Calculated properties

compound & symmetry & case & method & remark & result & measured \\
\hline
WSeBr3 & C2/m & - & DFT-HSE06 & - & theoretical minimum direct energy gap 1.59 eV & - \\
Ag2P2O7 & C2/m & - & DFT-r2SCAN & - & formation energy per atom -1.5 eV/atom & - \\
MnBeSb & R3m & - & DFT-r2SCAN & - & crystal density 5.89 g cm⁻³; energy above the convex hull of competing phases 342 meV/atom; cohesive energy E$_c$ 3.04 eV/atom; total DOS at the Fermi energy 0.22 per eV per atom & - \\
Rb2HgCrF4 & I4/mmm & - & r2SCAN+U & - & average volume per atom 20 A^3/atom & - \\
RbOH·2H$_2$O & P4mm, no. 99 & - & DFT-r2SCAN & - & average volume per atom 10 A^3/atom & - \\
K$_3$Mg$_2$Cr$_2$F$_{12}$ & C2/c, no. 15 & - & r2SCAN+U & the magnetic order is undecided & magnetic moment 0.4 μB per atom & - \\
K$_2$LiYBi$_2$ & P-4m2, no. 115 & - & r2SCAN+rVV10 & - & crystal density 4.66 g cm⁻³; energy above the convex hull of competing phases -18 meV/atom; cohesive energy E$_c$ 2.92 eV/atom & - \\
ScZrP & Pnma, no. 62 & - & DFT-r2SCAN & - & bulk modulus K 108 GPa & - \\
LiLaBi$_2$ & P4/nmm, no. 129 & - & DFT-r2SCAN & - & average volume per atom 29 A^3/atom & - \\
SrSn$_3$ & R-3m, no. 166 & - & DFT-r2SCAN & - & crystal density 6.20 g cm⁻³; energy above the convex hull of competing phases 54 meV/atom; cohesive energy E$_c$ 3.28 eV/atom; total DOS at the Fermi energy 0.41 per eV per atom & - \\
TaB$_4$ & C2/m, no. 12 & nonmagnetic calculation & DFT-r2SCAN & - & average volume per atom 8 A^3/atom & - \\
CuBr & P6$_3$/mmc, no. 194 & - & r2SCAN+rVV10 & - & crystal density 5.59 g cm⁻³; energy above the convex hull of competing phases 89 meV/atom; cohesive energy E$_c$ 3.07 eV/atom & CuBr (F-43m): cohesive energy = 2.9 eV per atom; CuBr (γ, F-43m): density = 5.132 g/cm³ (289 K, pycnometry) \\